| Formula | Symmetry | Functional | Magnetic moment [μ_B/atom] |
|---|---|---|---|
| TlLi6SbO6 | R-3m | r2SCAN | 0.00 |
| PbPd5P | P4/mmm | r2SCAN | 0.00 |
| cadmium thiogallate | P-42m | HSE06+D3 | 0.00 |
| MoBa2NaO6 | Fm-3m | r2SCAN+U | 0.10 |
| Zr6BeCl12 | R-3 | r2SCAN+rVV10 | 0.00 |
| ZnBa2AsN | P-1 | r2SCAN | 0.00 |
| BaTh2Si6 | P6/mmm | r2SCAN+rVV10 | 0.00 |
| La2SbO2 | Cmce | r2SCAN | 0.00 |